Computed values

[HSE06 on r2SCAN+rVV10 geometries] polar orthorhombic (Pca21) ZrO2 with La on 3.12% of the cation sites and Nb on 3.12% of the cation sites, stress-free, one quasi-random Zr30LaNbO64 cell, uniform polarization reversal with the polar and spacer layers swapping roles (remark: the band's highest image may be no saddle; another path to the same state is lower): calculated bandgap (at the transition state) = 5.2 eV
[hybrid DFT (HSE06)] α-quartz silica (#154), boron–magnesium defect pair (B_Si–Mg_Si), charge 0, spin 1/2, about C1 symmetry, nucleus: O with 1 O at 1.33 Å and 1 Si at 1.72 Å, 1.33 Å from the atom with the most spin: oxygen-17 hyperfine interaction tensor eigenvalue closest to zero = 27.3 MHz, ¹⁷O principal hyperfine coupling constant (middle by magnitude) = 31.8 MHz, ¹⁷O principal hyperfine coupling constant (largest in magnitude) = -154 MHz, core-polarization contribution to the ¹⁷O isotropic hyperfine coupling constant = 48.5 MHz
[HSE06 on r2SCAN+rVV10 geometries] Y- and F-doped o-ZrO2 (Pca2₁), Y on 6.25% of cation sites and F on 3.12% of anion sites, stress-free, one quasi-random Zr30Y2O62F2 cell, uniform polarization reversal with oxygen crossing the cation planes, through Pbcm (remark: not checked against measurements): ferroelectric switching barrier = 158.0 meV per formula unit
[optB88-vdW//rev-vdW-DF2] CH2CH* → CH2C* + H* on Ru(10-11) (remark: the same calculation in rev-vdW-DF2 missed its lab check): ETS − EIS, with the adsorbed reactant as initial state = 0.19 eV
[hybrid DFT (HSE06)] w-AlN:Sc with Sc at 41.7% of cation sites, located in every other (0001) cation plane, stress-free, Al28Sc20N48 cell: a = 3.289 Å, unit-cell parameter c = 5.101 Å
[HSE06 on r2SCAN+rVV10 geometries] a free-standing (110) film of 7 cation layers cut from rock salt (Fm-3m) MgO, bare (remark: not checked against measurements): γ_surf (mean of both faces) = 2.4 J/m^2, energy relative to the bulk rock salt (Fm-3m) phase = 532.3 meV per cation, absolute vacuum-level difference between the two surfaces = 0.00 eV
[ωB97X-D3(BJ)] gas-phase reaction CH3CH2OH + SiH(NH2)3 → H2 + Si(NH2)3(OCH2CH3), second reactant: a molecular model of a hydride on nitride; surface modeled: silicon nitride: d(H-O) for the reacting bond of reactant 1 = 0.96 Å, Mayer bond order (MBO) of the reactive H–O bond in the first reactant = 0.98, length of the reacting Si–H bond in the second reactant = 1.49 Å, Mayer bond order in reactant 2 of the Si–H bond involved in the reaction = 0.95, silicon partial charge in reactant 2 (Hirshfeld scheme) = 0.42 e
[r2SCAN+rVV10//rev-vdW-DF2] Al–CH3 scission step Al[MeC(NMe)2](CH3)* → Al[MeC(NMe)2]* + CH3* on Al3Sc(111) (Al/Sc-terminated), Me-amd: N,N'-dimethylacetamidinate (remark: this method puts whole depositions too far uphill): energy change of the surface reaction, each species adsorbed on its own = 0.25 eV
[ωB97M-V//ωB97X-D3(BJ)] the gas-phase dissociative ionization e⁻ + SiHBr → SiH⁺ + Br + 2 e⁻ (remark: not checked against measurements): thermochemical threshold Eth(0 K) = 11.48 eV
[DFT (r2SCAN)] an SnS-type monolayer of SnS, at -2% strain along the armchair axis with the other axis held, relaxed from a polar start (remark: not checked against measurements): σ_2D along the armchair direction (tensile > 0) = -0.29 N/m, in-plane 2D stress along zigzag (negative if compressive) = -0.34 N/m
[RPBE//r2SCAN+rVV10] clean GaAs(111)B-2×2, reaction In(CH3)3(g) → In(CH3)2* + CH3* (dissociative adsorption) at two atoms of one trimer (bare As and bare As), 1.66 nm² cell (remark: not checked against measurements; other bonds change too): E(product) − E(separated reactants) = 1.11 eV
[r2SCAN+rVV10] bare W(110), reaction imidazole → C3H3N2* + H* (by C-H scission), 1.13 nm² cell (remark: not checked against measurements): ΔE_rxn (separated reactants → adsorbed products, surface annealed) = -3.29 eV
[HSE06 on r2SCAN geometries] a-InGaZnO (In:Ga:Zn = 1:1:2), Ga atom (bonded to 5 O; 3.73 Å from the defect) at an O vacancy holding one H (charge -1; as H on metal; the missing O was bonded to 1 In and 2 Zn; nearest metals Zn at 1.6 Å, Zn at 1.9 Å, In at 2.0 Å, Zn at 3.0 Å and Zn at 3.1 Å) (remark: such values missed their lab check; a learned potential made the glass; it may ionize in a larger cell; metals trap two of the electrons, and in HSE06 such forms are almost never as stable as charge +1): ⁷¹Ga quadrupole coupling constant (C_Q) = -29.1 MHz
[LAK + Landauer transport] two CsCl-type RuAl(110) crystals separated by 7 atomic planes of rock-salt TaN(111) with N termination, listed from the bottom up, matched at 8:12:8 surface cells, strained by up to 3%, each crystal's close-packed rows turned from the last one's by 7° then 7° (remark: the same calculation in r2SCAN missed its lab check on sharp joins of pure metals; an idealized interface; a layer is distorted or partly rebuilt): Sharvin-corrected specific resistance = 5.15 fΩ m², mean probability of electron backscattering at the interface = 87.5 %, Landauer G/A = 0.1697 ×10¹⁵ S/m²
[r2SCAN+rVV10] hydrogen-covered AlN(0001), reaction GaCH3(g) + H* → GaH(CH3)* (insertion in a surface bond) at a surface Al atom, H on three top atoms in four, 1.00 nm² cell (remark: the saddle may be that of another motion): zero-point vibrational contribution to the activation energy out of the adsorbed precursor state = -0.03 eV, ZPE correction to the transition state energy, referenced to the separated reactants = 0.08 eV
[detailed balance with unit sticking on r2SCAN+rVV10//rev-vdW-DF2] cyclopentadiene adsorbed on Co/Si-terminated CoSi2(110) (remark: the same calculation in rev-vdW-DF2 missed its lab check on binding energies): log10(k_des/s⁻¹) at 200 °C = -1.0, log10(k_des/s⁻¹) at 300 °C = 2.4, log10(k_des/s⁻¹) at 400 °C = 4.8
[LDA on r2SCAN geometries] niobium disilicide (#180), stacking fault in the (0001) plane, with a shift of 1/6[2-1-10] (remark: the same calculation in r2SCAN missed its lab check): fault energy per unit area = 417 mJ/m²
[rev-vdW-DF2 on r2SCAN+rVV10 geometries] vitreous Si2N2O, one Ar atom, at one cell's bottleneck, in a ring of 5 Si, 4 N and 1 O atoms, centred 1.82 Å from the nearest atom of the undisturbed glass, closest contact Ar to O 2.37 Å (remark: not checked against measurements; a learned potential made the glass): activation energy of permeability (peak of the lowest-barrier path across the glass, gas-phase reference) = 5.48 eV, diffusion barrier (highest point on the lowest-barrier path through the glass, relative to the lowest-energy site) = 5.28 eV
[hybrid DFT (HSE06)] gallium aluminum nitride (GaAl7N8) (#8), tantalum interstitial defect (Ta_i), an ordered alloy (remark: a lower state may be missing; a charge may not be stable; this method missed its lab check on levels): photoluminescence linewidth at 300 K for recombination of a valence-band hole with the defect in charge state +2 = 0.56 eV
[LDA on r2SCAN+rVV10 geometries] Y_Hf–V_O defect pair at a 90° head-to-tail domain wall on the (011) plane of ferroelectric HfO2 (Pca21), a twin that exchanges b and c, by the operation (a,c,b), charge +1, defect at (0, 0, 0) and (0.25, -0.25, -0.25) of the non-polar parent's cell, 3-fold O site, one defect per 74 Å² of wall (remark: not checked against measurements; the periodic cell distorts the wall's potential step; uncorrected for its images' field, which can attract the wall): magnitude of the energy change of the defect from one domain to the other = 0.000 eV
[transition-state theory on rev-vdW-DF2//r2SCAN+rVV10] amorphous TiO2 with 4.1 OH per 100 Å² of surface, tricarbonyl(trimethylenemethane)ruthenium adsorbed on a full inhibitor layer of butanethiol (bound by BuSH + OH* → C4H9S* + H2O; 2.7 per nm²), less one molecule per cell,, 1.46 nm² cell (remark: not checked against measurements; one patch of a glass that a learned potential made; with estimated vibrations): log10 of the molecular desorption rate constant in s⁻¹ at 150 °C = 12.6
[ωB97X-D3(BJ)] TS of the ligand exchange PtCl2(CO)2(g) + Al(CH3)3(g) → Pt(CH3)Cl(CO)2(g) + Al(CH3)2Cl(g), singlet path: interatomic distance R(Pt-Cl) of the cleaving bond = 2.45 Å, Mayer bond order for the Pt-Cl bond being cleaved = 0.47, interatomic distance R(Al-C) of the cleaving bond = 2.08 Å, Mayer bond order for the Al-C bond being cleaved = 0.75, length of the forming Pt–C bond = 2.52 Å, Mayer bond order of the developing platinum–carbon bond = 0.24
[ωB97M-V/SMD//B3LYP-D4 with no outer waters] SO4²⁻ in aqueous solution, singlet; ligand, in any protonation state: sulfate: most negative donor-atom IAO charge = -1.14 e
[DFT-PBEsol] polar orthorhombic (Pca21) HfO2 with Sn on 12.5% of the cation sites, stress-free, one quasi-random Hf28Sn4O64 cell, single domain, axis 1 the long one and 3 along the polarization as counted from fluorite (remark: not checked against measurements): C11 = 322 GPa, C22 = 385 GPa, C33 = 372 GPa, C23 = 121 GPa, C13 = 84 GPa, C12 = 128 GPa
[transition-state theory on HSE06-D3(BJ)//r2SCAN+rVV10 with a ωB97M-V cluster correction] Ge(111), with one Cl on each top Ge atom, etch step (*Ge)3GeCl + H2O(g) → (*Ge)3Ge(OH) + HCl(g) (H2O replacing Cl), 1.25 nm² cell (remark: r2SCAN+rVV10 missed its lab check on barriers): log₁₀[r(1 Torr, 25 °C)/s⁻¹] for reaction from the gas phase (r per free site) = -12.7, log₁₀[r(1 Torr, 250 °C)/s⁻¹] for reaction from the gas phase (r per free site) = -6.7, log₁₀[r(1 Torr, 600 °C)/s⁻¹] for reaction from the gas phase (r per free site) = -3.3, log10 k (k in s⁻¹, reaction from the adsorbed state, 25 °C) = -6.1
[r2SCAN+rVV10] originally adsorbate-free amorphous InGaZnO4 following an uptake of 7.7 HBr per nm², 1.16 nm² cell (remark: a rebuilt layer, which a real surface needn't reach; one patch of a glass that a learned potential made): mean Bader charge before modification of surface O bonded to 1 H of the added atoms = -1.25 e, mean atoms-in-molecules (AIM) Bader charge after the modification for surface O having 1 added H in its coordination shell = -1.28 e, mean length of the intact back bonds to Ga, In, Zn before the modification (surface O bonded to 1 H of the added atoms) = 1.952 Å, mean length of the intact back bonds to Ga, In, Zn after the modification (surface O bonded to 1 H of the added atoms) = 2.032 Å
[HISS] F on O's site in amorphous In-Zn oxide (In:Zn = 1:2), at an O site originally bonded to Zn at 2.02 Å, Zn at 2.04 Å, In at 2.09 Å, In at 2.16 Å, Fermi level at the conduction band minimum, against ½F2 and ½O2 (remark: a learned potential made the glass; not checked against measurements; one site in one model): E^f (q = +1) = -1.16 eV
[LAK on r2SCAN geometries] amorphous-phase In2O3, In atom (bonded to 5 O at 2.12 to 2.23 Å), defect-free, quenched sample 2 (remark: such values missed their lab check, which had only other elements; a learned potential made the glass; the sign means little, as η is near 1): ¹¹⁵In nuclear quadrupole coupling constant (C_Q) = 140 MHz
[DD-PBE0 on HSE06 geometries] diamond cubic Si (Fd-3m), Ge on Si's site next to interstitial H, charge 0, spin 1/2, about C3v symmetry, nucleus: Si with 4 Si at 2.33 to 2.36 Å, 3.52 Å from the atom with the most spin, mean of 3 alike (remark: this charge is never the stable one; probably depends on the cell's size): ∫(ρ↑ − ρ↓) dV over the atom's Voronoi cell = 0.015 electrons
[DFT (r2SCAN)] O interstitial in amorphous In-Zn-O (In:Zn = 1:1), at a site where it rests at charge 0 as a peroxide ion, with O bonded to In at 2.19 Å, In at 2.23 Å, In at 2.30 Å, and O bonded to Zn at 1.99 Å, In at 2.27 Å, Fermi level at the conduction band minimum, against ½O2 (remark: a learned potential made the glass; not checked against measurements, and a related check on crystals missed; one site in one model): E^f (q = 0) = 0.89 eV
[scalar-relativistic CCSD(T)] Cu–Lu pair (neutral atoms, isolated), lowest electronic state found, head-on collision, by centre-of-mass energy (remark: not checked against measurements; less sure, as one determinant describes the pair poorly): r_min(E = 30 eV) = 1.315 Å, r_min(E = 100 eV) = 1.066 Å, r_min(E = 300 eV) = 0.850 Å
[r2SCAN+rVV10] β-ZrF4(100) carrying one extra ZrF4 formula unit, ligand transfer F* + Hhfac → hfac* + HF, which hands hfac to the added Zr atom (originally bonded to 6 F), 1.54 nm² cell (remark: this method missed its lab check on barriers; a lower path may exist; includes a rearrangement after desorption; the saddle may be that of another motion): overall barrier height with desorption, max(Ej − Ei) for state j after state i = 1.03 eV